Bi2BaO4 in C2/m, no. 12 by strained cells' levels (r2SCAN, without spin-orbit coupling) => hole deformation potential 0.4 eV